Computed values

gaseous SnH2Et (name: ethyldihydridotin) was studied in binary-encounter-Bethe (BEB) theory on G0W0 levels//ωB97X-D3(BJ) (remark: not checked against measurements), where its electron-impact TICS at 8 eV equals 0.00295 Å², its electron-impact TICS at 10 eV equals 0.369 Å², its electron-impact TICS at 12 eV equals 1.05 Å², its electron-impact TICS at 15 eV equals 2.60 Å², its electron-impact TICS at 20 eV equals 5.46 Å² and its electron-impact TICS at 30 eV equals 9.09 Å².
Within r2SCAN+rVV10//rev-vdW-DF2, the elementary step CHNH₂* + * → CHNH* + H* on Mo₅Si₃(110) with Si termination (remark: not checked against measurements) is found to have a ΔE_r (each adsorbed species calculated separately) of -0.39 eV.
F on O's site next to La on Hf's site in HfZrO4 [Pc] (polar orthorhombic phase, Hf and Zr in alternate (001) planes, charge +1, spin 1/2, on the O site with 1 Hf and 2 Zr at a mean 2.11 Å, about C1 symmetry, nucleus: O with 2 Hf at 2.03 to 2.15 Å and 1 Zr at 2.16 Å, 4.55 Å from the atom with the most spin) was studied in PBEsol on HSE06 geometries (remark: a lower, rearranged state exists), where its a_iso(¹⁷O) equals -2.50 MHz, its uniaxial hyperfine constant b of the oxygen-17 nucleus (A∥ = a + 2b) equals -6.37 MHz, its ¹⁷O NQCC equals 1.00 MHz and its spin density integrated over the atom's Voronoi cell equals 0.040 electrons.
Within harmonic transition-state theory on r2SCAN+rVV10//rev-vdW-DF2, the reaction Si2H6* → SiH3SiH2* + H* on Ni/Si-terminated NiSi(111) precovered with 1.3 iPr-amd per nm² (1.54 nm² cell, iPr-amd: N,N'-diisopropylacetamidinate) (remark: the same calculation in rev-vdW-DF2 missed its lab check on clean surfaces' barriers; an adsorbed state may be short-lived; the layer rearranges into a higher form than its reference, and a lower one may exist; the barrier may be far too high, as the top wasn't joined to the reactant; no saddle, as the path falls straight to the products) is found to have a base-10 logarithm of the forward reaction rate constant in s⁻¹ at 200 °C of 12.9, a base-10 logarithm of the forward reaction rate constant in s⁻¹ at 300 °C of 12.7 and a base-10 logarithm of the forward reaction rate constant in s⁻¹ at 400 °C of 12.6.
An ordered monolayer of the carboxylic acid C13H26O2 (R-COOH → RCOO* + ½ H2, R = dodecyl) on bare (100) surface of TiC (surface density 5.36 molecules per nm², 1 in each cell) was studied in r2SCAN+rVV10 on rev-vdW-DF2 geometries (remark: this kind of calculation missed its lab check; such changes were mostly too negative), where its Φ_coated − Φ_uncoated equals -0.34 eV.
Within r2SCAN+rVV10, CoCp(CO)2 adsorbed on α-cristobalite SiO2(101) with 4.9 Si-CH3 per nm² (intact molecule, surface coverage 0.61 nm^-2) (remark: not checked against measurements) is found to have an E_ads (negative for stable adsorption) of -0.49 eV.
Within optB88-vdW//rev-vdW-DF2, Ru(dmpd)2 adsorbed on Ru(10-11) (dmpd: 2,4-dimethylpentadienyl) (remark: the same calculation in rev-vdW-DF2 missed its lab check on binding energies) is found to have a harmonic free energy of adsorption at 10 Pa and 200 °C of -0.52 eV, a harmonic free energy of adsorption at 10 Pa and 300 °C of -0.24 eV and a harmonic free energy of adsorption at 10 Pa and 400 °C of 0.04 eV.
Within PBEsol on HSE06 geometries, a substitutional vanadium impurity at the silicon site neighboring a substitutional arsenic impurity at the silicon site in 4H-silicon carbide [P6₃mc, No. 186] (4H polytype, charge 0, spin 1, on the hexagonal site of Si and the quasi-cubic site of Si, about Cs symmetry, nucleus: V with 4 C at 2.01 to 2.07 Å, part of the defect and with the most spin) (remark: transition-metal guests' couplings missed their lab check; the orbital term is left out, and may be large) is found to have an isotropic ⁵¹V hyperfine coupling constant of -62.4 MHz and an A_dip(⁵¹V) (A_∥ = A_iso + 2A_dip) of 14.3 MHz.
One excess Mn atom in trigonal Nb₂N (diniobium nitride) [P3̄1m, No. 162] (occupying a N site after displacing its N atom) was studied in r2SCAN meta-GGA, where its Bader charge on Mn equals -1.01 e, its local magnetic moment on Mn equals 0 μB, its relaxation volume equals 14.2 Å3, its d_min(Mn-N) equals 2.15 Å and its d_min(Mn-Nb) equals 2.33 Å.
F-adsorbed Rh(100) (θ = 7.0 F/nm², initially adsorbate-free surface) (cell area 1.15 nm²) was studied in r2SCAN+rVV10 (remark: from a provisional projection; its electronic state is in doubt), where its average back-bond ICOHP to Rh before surface modification (bonds that stay intact, surface Rh that receives 1 added F) equals -1.33 eV and its mean ICOHP of the intact Rh–Rh back bonds after modification, for surface Rh bonded to 1 added F equals -1.23 eV.
Within PBE0-D3(BJ), the gas-phase reaction Mn(OAc)2 → Mn(OAc) + OAc (remark: not checked against measurements) is found to have a reaction entropy at 298 K and 1 bar of 171 J/(mol K).
Within HSE06 on r2SCAN+rVV10 geometries, Hf₀.₅Zr₀.₅O₂ (polar orthorhombic Pca2₁) doped with Ca on 6.25% of the cation sublattice and charge-balanced by vacancies on 3.12% of O sites (on a (001) polar-phase template at -2% epitaxial strain, in its own energetically favored orientation, one Hf₁₅Zr₁₅Ca₂O₆₂ quasirandom configuration) (remark: not checked against measurements) is found to have an E_HOMO − E_HOMO(polar Pca2_1 film), anion-aligned of -0.04 eV and a ΔE_C relative to the polar Pca21 film (aligned at the anions) of -0.07 eV.